Computed values

Within LAK on r2SCAN geometries, a Ga atom (bonded to 4 O; 3.65 Å from the defect) at interstitial H (charge +1; as a hydroxyl; nearest metals Zn at 2.4 Å, In at 2.6 Å, Zn at 2.6 Å, Zn at 2.8 Å and In at 2.9 Å) in InGaZnO4 in a low-density amorphous state at 5.24 g/cm³ (remark: such values missed their lab check; a learned potential made the glass) is found to have a ⁷¹Ga quadrupolar coupling constant C_Q of 16.0 MHz.